low-density amorphous InGaZnO4 (4.75 g/cm³), O atom (neighbours Ga at 1.94 Å (which has 4 O), Zn at 2.07 Å (4 O), In at 2.08 Å (4 O), Zn at 2.18 Å (4 O)), defect-free, quenched sample 8, 1 eV broadening, energy scale calibrated to ZnO's measured peak
functional: LAK with a full core hole on r2SCAN geometries
remark: such values missed their lab check; a learned potential made the glass
O K-edge onset energy (σ = 0.25 Mb): 531.19 eV
centroid energy of the O K-edge absorption spectrum between 528 and 548 eV: 538.35 eV
E_peak (O K-edge XAS, peak 1 of 3): 534.5 eV
energy of the 2nd of 3 peaks in the O K-edge XANES: 538.6 eV
photon energy at the 3rd of 3 O K-edge absorption maxima: 541.9 eV